Simulation summary

## Ca3Hg2AsP3 in #8
HSE06 results
Ca3Hg2As4–Ca3Hg2P4 mixing energy (C2/m endmembers as reference): 8.749 meV/atom